Calculated properties

rev-vdW-DF2 with spin-orbit coupling gives a 5-layer stack of BN in Ab Ba Ac Cb Bc stacking (stacking listed bottom to top, anions in uppercase) (remark: not checked against measurements) a valence band maximum relative to the vacuum above (at 0.95 of the way from Γ to K) of -5.756 eV, a share of the valence band maximum on layer 1 from the bottom of 63 %, a share of the valence band maximum on layer 2 from the bottom of 37 %, a share of the valence band maximum on layer 3 from the bottom of 1 %, a share of the valence band maximum on layer 4 from the bottom of 0.00 % and a share of the valence band maximum on layer 5 from the bottom of 0.00 %. rev-vdW-DF2 predicts that a 5-layer stack of WSe2 in AbA CaC AbA BaB AcA stacking (stacking listed bottom to top, anions in uppercase) (remark: not checked against measurements) has a valence band maximum relative to the vacuum above of -5.149 eV and a conduction band minimum relative to the vacuum above of -4.102 eV. rev-vdW-DF2 gives a 5-layer stack of MoS2 in AbA CaC AcA CbC BcB stacking (sites lettered from the bottom, anions in capitals) (remark: not checked against measurements) a valence band maximum relative to the vacuum above of -5.573 eV and a conduction band minimum relative to the vacuum above of -4.636 eV.